We ran r2SCAN with semicore states on an In atom (bonded to 6 O at 2.12 to 2.19 Å) in a-InGaO (In:Ga = 1:2) (defect-free, quenched sample 6) (remark: such values missed their lab check, which had only other elements; a learned potential made the glass) and found that its quadrupole coupling C_Q of ¹¹⁵In is 117 MHz.

When an In atom (bonded to 6 O; 3.83 Å from the defect) at an O vacancy holding one H (charge +1; as H on metal; the missing O was bonded to 2 In and 1 Ga; nearest metals In at 1.9 Å, In at 2.1 Å, Ga at 2.7 Å, Ga at 3.1 Å and Ga at 3.4 Å) in amorphous In-Ga-Zn oxide (In:Ga:Zn = 3:2:1) is calculated with LAK on r2SCAN geometries (remark: such values missed their lab check, which had only other elements; a learned potential made the glass), the quadrupole coupling C_Q of ¹¹⁵In is -132 MHz.

When an In atom (bonded to 5 O; to 6 O without the defect; 2.79 Å from the defect) at an O vacancy (charge 0; the missing O was bonded to 4 In; nearest metals In at 1.8 Å, In at 1.9 Å, In at 2.3 Å, In at 2.8 Å and Zn at 3.8 Å) in amorphous oxide with a metal composition of In:Ga:Zn = 3:1:1 is calculated with HSE06 on r2SCAN geometries (remark: such values missed their lab check, which had only other elements; a learned potential made the glass; the structure isn't a minimum in HSE06; includes a lasting rearrangement of the glass), the quadrupole coupling C_Q of ¹¹⁵In is 377 MHz.

We ran r2SCAN with semicore states on an In atom (bonded to 6 O at 2.04 to 2.38 Å) in a-InGaO (In:Ga = 2:1) (defect-free, quenched sample 8) (remark: such values missed their lab check, which had only other elements; a learned potential made the glass; the sign means little, as η is near 1) and found that its quadrupole coupling C_Q of ¹¹⁵In is 234 MHz.